Simulation summary

GGA-PBE predicts that a (010) film of PtSi (about 7 Å thick) has an average DOS within approximately ±0.2 eV of the Fermi level of 0.381 states/eV per atom.